Calculated properties

zinc blende SiGe, Zn_Si defect, an ordered alloy, charge -1, spin 1/2, about Cs symmetry, nucleus: Ge with 3 Si at 2.38 to 2.39 Å and 1 Zn at 2.50 Å, with the most spin
functional: DD-PBE0 on HSE06 geometries
remark: probably depends on the cell's size
net spin on the atom (in its Voronoi cell): 0.169 electrons

rocksalt AlN co-doped with 2.08% Ti on the cation sublattice and 2.08% C on the anion sublattice, fully relaxed, single Al47TiCN47 SQS
functional: r²SCAN+rVV10
mean Bader charge of Al: 2.54 e
mean Bader charge of Ti: 2.02 e
mean Bader charge of N: -2.53 e
mean Bader charge of C: -2.75 e

monoclinic HfO2, Nb_Hf-S_O, charge 0, spin 1/2, on the O site with 3 Hf at a mean 2.08 Å, about C1 symmetry, nucleus: S with 1 Nb at 2.31 Å and 2 Hf at 2.38 to 2.53 Å, part of the defect, 2.31 Å from the atom with the most spin
functional: r²SCAN on HSE06 geometries
remark: the sign means little, as η is near 1
quadrupole coupling eQVzz/h of ³³S: -7.35 MHz

Mo3Si (#223), vacancy-mediated migration of Ni, at a Mo lattice site with a paired Mo vacancy, rich limits bounded by the pure elements or by spontaneously forming vacancies, no competing compounds included
functional: r2SCAN meta-GGA
remark: this method missed its lab check; an upper bound; diffusion in real samples may be far faster
activation energy of diffusion with equilibrium vacancies (Mo-rich): 3.94 eV
activation energy of diffusion with equilibrium vacancies (Si-rich): 3.50 eV

amorphous SiO2 with 4.1 OH/nm², band of the Si-O stretch of O bonded to Mo and Si (mixed with the Si-O stretch of OH bonded to Si; 2 modes per cell) at the reacting site after the step O-H* + (O)2MoCl3* → (O)3MoCl2* + HCl (earlier: MoCl5 binds at O-H and loses Cl as HCl, then the grafted group loses Cl as HCl to another O-H), simulation cell of 1.5 nm²
functional: r²SCAN+rVV10
remark: one small patch, and a learned potential made the glass; the product may have lower forms
mean length of the stretching bonds: 1.634 Å
Cartesian force constant between the bond's two atoms (along the bond): 22.7 eV/Å²
share of the named motion in the band: 43 %

thermal ALD of Ru on Ru(10-15) using Ru(dmbd)(CO)3 and N2H4, doses: 10 Pa for 2 s then 100 Pa for 10 s, with 5 s purges, dmbd: 2,3-dimethylbutadiene
functional: a mean-field microkinetic model on RPBE//rev-vdW-DF2 (worse than guessing on published processes)
remark: this model missed its lab check; every site acts as a step edge in the model; the precursor already loosens a ligand as it lands; the model has no sink for the precursor's carbon, so any that stays limits growth
lowest temperature of the ALD window (scanned from 50 to 400 °C): 400 °C

BN(111) surface (#216), stepped slab, thickness 18.8 Å, in-plane cell 5.11 Å × 5.11 Å, cell angle 60°
functional: r2SCAN meta-GGA
remark: may depend on the slab's thickness; the slab has begun to turn into another phase; may be a surface state
depth of the highest filled level below the vacuum level (the lower of its 2 distinct values): 2.11 eV
depth of the highest filled level below the vacuum level (the higher of its 2 distinct values): 3.77 eV

monoclinic ZrO2 (#14), Y_Zr-H_i, charge state 0
functional: r2SCAN meta-GGA
Bader charge of O (one atom 1.1 Å from the defect's centre): -1.38 e
Bader charge of O (one atom 2.2 Å from the defect's centre, the lower in value of 2 sorts there): -1.37 e
Bader charge of O (one atom 2.2 Å from the defect's centre, the higher in value of 2 sorts there): -1.31 e
Bader charge of O (one atom 2.3 Å from the defect's centre): -1.37 e
Bader charge of O (one atom 2.7 Å from the defect's centre): -1.32 e
Bader charge of Zr (one atom 2.8 Å from the defect's centre): 2.65 e

clean ZrN(100) surface after uptake of 9.5 O atoms/nm², cell area 0.84 nm²
functional: RPBE//r²SCAN+rVV10
remark: a rebuilt layer, which a real surface needn't reach; the slab may be too thin
work function: 4.61 eV
change in work function from the unmodified surface: 2.49 eV

decomposition of surface-bound Zn(C2H5)2Cl to surface-bound Zn(C2H5)2 and chlorine adatom on W(110)
functional: RPBE//rev-vdW-DF2
remark: a bond is so stretched that an adsorbate may be little more than its pieces; no saddle, as the path falls straight to the products; the top lies below the separated reactants or products
energy of the proposed path's top above the adsorbed reactant: -0.05 eV

Si2CN4 (Aea2), Mo on C's site
functional: DD-RSH-CAM
remark: less sure for a partly filled d or f shell; the carriers may be the host's own; a charge may not be stable
transition level above valence band (-1/-3): 5.63 eV
transition level below conduction band (-1/-3): 1.82 eV

Cu2O (#224), Cl_O-N_O, charge 0, Cs symmetry, atom: the defect's N, with 5 Cu as neighbours
functional: r2SCAN meta-GGA
remark: the structure may be metastable in r2SCAN
on-site force constant (stiffest axis, with all other atoms held): 23.0 eV/Å²
on-site force constant (middle axis, with all other atoms held): 19.5 eV/Å²
on-site force constant (softest axis, with all other atoms held): 15.9 eV/Å²

Gd-doped tetragonal (P42/nmc) HfO2 with Gd on 12.5% of cation sites and compensating vacancies on 3.12% of O sites, in-plane cell vectors of the polar phase's (111) plane scaled by 0% biaxial strain, own orientation of lowest energy, one special quasi-random Hf28Gd4O62 cell
functional: DFT-LDA
remark: the same calculation in r2SCAN+rVV10 missed its lab check; the tetragonal cell is distorted, and is tetragonal only on average
energy relative to the polar Pca21 film: -21.8 meV per formula unit

encounter complex of GaF3 and CH3C(O)OH in the gas-phase protolysis yielding Ga(CH3C(O)O)F2 and HF, S = 0
functional: r²SCAN-D4//ωB97X-D3(BJ)
remark: not checked against measurements
enthalpy at 298 K relative to the separated reactants: -164.2 kJ/mol

Hf0.5Zr0.5O2/SiO2 on Si(001), Si atom (bonded to 1 O at 1.65 Å and 3 Si at 2.37 to 2.49 Å; 1.3 Å from the defect's centre; 0.4 Å into the Si from the Si/SiO2 interface at the channel's upper face) at an O vacancy (charge 0; 0.1 Å into the amorphous SiO2 from the Si/SiO2 interface at the channel's upper face) in a stack
functional: PBEsol ΔSCF on HSE06 geometries
remark: atoms' shifts narrowly missed their lab check; one small model of the interface; the frozen core made Si's shifts 12% too large in test molecules
core-level Si 2p binding-energy shift (relative to the same atom without the defect): -0.56 eV
initial-state part of the Si 2p shift (relative to the same atom without the defect): -0.15 eV
final-state (screening) part of the Si 2p shift (relative to the same atom without the defect): -0.41 eV

Cl-substituted a-InGaZnO4 (initially bare, 7.7 O nm⁻² replaced, 2 Cl for each), removal of one surface atom as InCl3(g), cell area 1.16 nm²
functional: RPBE//r²SCAN+rVV10
remark: not checked against measurements; a rebuilt layer, which a real surface needn't reach; an upper bound; one patch of a glass that a learned potential made
removal energy (at the easiest site found, with any ligands taken from the surface): 0.61 eV

Sn-substituted InP (F-43m, 1.56% Sn occupancy on the P site, 3.1×10²⁰ cm⁻³), periodically arranged neutral impurities, cell dimensions from r2SCAN+rVV10 for the undoped crystal, no spin-orbit interaction
functional: LAK on r²SCAN geometries
remark: not checked against measurements; its carriers are neither clearly free nor bound
shift of the conduction band edge on doping (aligned at the host's cores): 0.032 eV
spectral weight kept by the conduction band edge: 97 %
share of the conduction band edge on Sn: 0.3 %
spin splitting of the conduction band edge (minority minus majority): 0.006 eV

NbC (Fm-3m), Be migration by the interstitial mechanism
functional: r2SCAN meta-GGA
Bader charge of Be (in the lowest state): 1.57 e
magnetic moment of Be (in the lowest state): 0 μB
relaxation volume (in the lowest state): 7.8 Å³
shortest Be-C distance (in the lowest state): 1.83 Å
shortest Be-Nb distance (in the lowest state): 2.22 Å

HfZrO4 (#7), Sc_Hf-Ti_Hf, polar orthorhombic phase, Hf and Zr in alternate (001) planes, charge 0, spin 1/2, about C1 symmetry, nucleus: Ti with 7 O at 1.86 to 2.34 Å, part of the defect, 2.16 Å from the atom with the most spin
functional: HSE06 hybrid DFT
remark: transition-metal guests' couplings missed their lab check; a lower, rearranged state exists; the orbital term is left out, and may be large
axial ⁴⁷Ti hyperfine coupling b (A∥ = a + 2b): -0.24 MHz

amorphous SrTiO3, reaction Ti-O + H2 → Ti-H + H-O of one molecule with one Ti-O bond, at one 1.98 Å bond picked for a low transition state, with the attacked Ti bonded to 5 O, and the leaving O to 3 Ti and 1 Sr at angles of 96°, 107° and 156° to the bond
functional: PBE0-D3(BJ) on r²SCAN+rVV10 geometries
remark: barely checked against measurements; a learned potential made the glass; other bonds change too; probably about 0.2 eV too low, to judge by coupled cluster on molecules; the search is unsure in glasses with a metal; reducing the cations instead may be far more favourable; the attacked bond doesn't fully break
transition-state energy (relative to the free gas and the empty glass): 0.62 eV

amorphous In-Ga-Zn-O (In:Ga:Zn = 2:1:3), In atom (bonded to 5 O and 1 H; to 6 O without the defect; 2.25 Å from the defect) at an O vacancy holding one H (charge +1; as H on metal; the missing O was bonded to 2 In and 2 Zn; nearest metals Zn at 2.0 Å, In at 2.3 Å, In at 2.3 Å, Zn at 3.0 Å and Zn at 3.1 Å)
functional: r2SCAN meta-GGA
remark: not checked against measurements; a learned potential made the glass; without the cell's charged background, about 0.2 eV higher per unit of positive charge; with the core hole its sign may differ
initial-state In 1s binding-energy shift (relative to its element's mean in the defect-free film): 0.09 eV
initial-state In 1s binding-energy shift (relative to the same atom without the defect): 0.46 eV

the reactant complex of the gas-phase ligand exchange MoH2(O)Cl2 + BH3 → MoH3(O)Cl + BH2Cl, singlet
functional: ωB97X-D3(BJ)
H-B Mayer bond order (additional bond between the two reactants): 0.48
total Hirshfeld charge on the first reactant's atoms: 0.07 e

fluorosilicate glass (SiOF) with 7% F (modelled as Si36F8O68), reaction Si-F + H2S → Si-SH + HF of one molecule with one Si-F bond, lowest found in a search over such bonds
functional: r²SCAN on r²SCAN+rVV10 geometries
remark: barely checked against measurements; the glass is a bond-switching model; probably about 0.2 eV too low, to judge by coupled cluster on molecules
transition-state energy (relative to the free gas and the empty glass): 1.75 eV

GaN with Si3N4 films on its polar faces, N atom (bonded to 3 Si at 1.79 to 1.82 Å; 2.4 Å from the defect's centre; 5.0 Å into the amorphous Si3N4 from the interface at the Ga face (0001) of GaN) at an N vacancy (charge -1; 3.7 Å into the amorphous Si3N4 from the interface at the Ga face (0001) of GaN) in a stack
functional: HSE06 ΔSCF
remark: atoms' shifts narrowly missed their lab check; one small model of the interface; includes a wider rearrangement of the stack; atoms move off their sites; a lower structure may be missing; includes this model's interface dipole
core-level N 1s binding-energy shift (relative to the mean line inside the GaN without the defect): -0.20 eV

product adduct in the gas-phase ligand-exchange reaction of MoHCl4 with AlH3 to give MoH2Cl3 and AlH2Cl, spin doublet
functional: ωB97X-V
Mo-Cl distance (bond that the reaction breaks): 4.46 Å
Mo-Cl Mayer bond order (bond that the reaction breaks): 0.00
Al-H distance (bond that the reaction breaks): 2.57 Å
Al-H Mayer bond order (bond that the reaction breaks): 0.00
Mo-H distance (bond that the reaction forms): 1.72 Å
Mo-H Mayer bond order (bond that the reaction forms): 0.58

diffusion of P toward the bulk at the Si/Ti-terminated TiSi(210) surface, axes b < c < a, 1.0 P atoms/nm², from its most stable site up to 2.15 Å deep to that 2.15 to 4.3 Å deep
functional: RPBE on rescaled rev-vdW-DF2 geometries
remark: not checked against measurements; metastable, as a structure with a displaced host atom lies over 1 eV lower; the saddle leads to a state with a displaced host atom; not the effective barrier, as the route passes a lower minimum that would trap the atom
energy of the saddle point relative to the starting site (without zero-point energy): 1.17 eV

the reaction Si3H8* → SiH3SiH2SiH2* + H* on Si-terminated tetragonal WSi2(112) precovered with 12.9 O per nm², 1.24 nm² cell
functional: RPBE//rev-vdW-DF2
remark: the surface itself rearranges; it may split as it lands; may include a further rebuilding of the surface; the reactant is unbound in this method, so this means little
activation barrier from the adsorbed reactant: 1.36 eV

amorphous In-Ga-Zn oxide (In:Ga:Zn = 10:1:1), O atom (bonded to 2 In and 1 Ga; 3.69 Å from the defect) at an O vacancy (charge +2; the missing O was bonded to 2 In and 1 Ga; nearest metals Ga at 2.1 Å, In at 2.4 Å, In at 2.4 Å, Zn at 2.9 Å and In at 3.5 Å)
functional: HSE06 on r²SCAN geometries
remark: such values missed their lab check; a learned potential made the glass
quadrupole coupling C_Q of ¹⁷O: 6.08 MHz

the aqueous oxidation of the Si-H bond of SiH(GeH3)2-H (a cluster model of SiGe) by H2O2 with F⁻, 3 further explicit waters, etchant at 1 mol/L, its parts already together, multistep oxidation
functional: ωB97M-V/SMD//B3LYP-D4
remark: this method missed its lab check
Gibbs energy of the reactant complex relative to the separated reactants (25 °C): 21.5 kJ/mol
Gibbs energy of the first transition state relative to the separated reactants (Si-O forms and 2 H transfers, 25 °C): 80.4 kJ/mol
Gibbs energy of the intermediate relative to the separated reactants (adduct, 25 °C): 72.0 kJ/mol
Gibbs energy of the second transition state relative to the separated reactants (H-O forms, Si-H breaks, O-O breaks and H transfer, 25 °C): 132.0 kJ/mol
Gibbs energy of the product complex relative to the separated reactants (25 °C): -389.8 kJ/mol

diamond cubic Si (#227), N_Si-Zn_Si, spin-polarized, total moment 1 μB at charge state 0 and 0 μB at charge state -1
functional: DD-r²SCAN
remark: such values missed their lab check
vertical emission energy if radiative (electron capture at charge 0): 0.74 eV
vertical photoionization energy (hole release from charge 0): 0.40 eV

NH2/NH-terminated β-Si3N4(0001) (6.0 NH2 nm⁻², 6.0 NH nm⁻²), band of the bend of NH bonded to two Si (mixed with the bend of CH bonded to two C and Ru; 2 modes per cell) at the reacting site after the step N-H* + Ru(EtCp)(dmpd) → N-Ru(EtCp)* + Hdmpd (dmpd = 2,4-dimethylpentadienyl), simulation cell of 1.5 nm²
functional: DFT (PBEsol)
remark: not checked against measurements; the product may have lower forms
infrared intensity (per cell, field normal to the surface): 5.2 km/mol

polar orthorhombic (Pca21) Hf0.5Zr0.5O2 with Sr on 6.25% of the cation sites and Ta on 12.5% of the cation sites, stress-free, one quasi-random Hf13Zr13Ta4Sr2O64 cell, uniform polarization reversal with oxygen crossing the cation planes, through Pbcm
functional: DFT-LDA
remark: not checked against measurements
switching barrier: 139.7 meV per formula unit
energy of the reversed state relative to the start, with the dopants left in place: -1.2 meV per formula unit
spontaneous polarization (half the charge switched along c): 72.1 μC/cm²